DFT results

free-standing (010) slab of polar orthorhombic (Pca21) ZrO2 with 6 cation layers, polar axis c, 2×1 cell, bare, doped with 1 La for Zr and 1 interstitial H per 54 Å² cell, dopants in the middle layers
functional: one-shot HSE06 on r2SCAN+rVV10 orbitals and geometries
remark: not checked against measurements; the doped film is only metastable
solution energy (taking up hexagonal La2O3 and H2O and giving off monoclinic ZrO2): -0.238 eV per La